| crystal | system | theory | remark | result |
|---|---|---|---|---|
| m-HfO₂(-111) fluorinated to 18.3 F per nm² | top Hf atom (originally bonded to already come out onto the surface, 6.3 Å from its site, and has 6 F) carrying 1 I (the surface has 1 F fewer), for a reconstructed variant of the surface, lateral cell area 1.31 nm² | r²SCAN+rVV10 | the surface has many rebuilt forms, and lower ones may exist; the surface is metastable, as it has a lower form | Bader charge of the Hf atom 2.70 e; Δz(Hf), outward positive -0.01 Å; minimum bond length of the Hf atom to the surface 2.17 Å; residual coordination number of the Hf atom to the surface 3 |
| HfF₄(100) surface | top Hf atom (originally bonded to 6 F) carrying 2 H (the surface has 2 F fewer), surface area of 1.52 nm² per cell | r²SCAN+rVV10 | - | Bader charge of the Hf atom 2.68 e; overall QTAIM (Bader) charge of the ligands -1.09 e; Δz(Hf), outward positive 0.01 Å; minimum bond length of the Hf atom to the surface 2.11 Å; residual coordination number of the Hf atom to the surface 4 |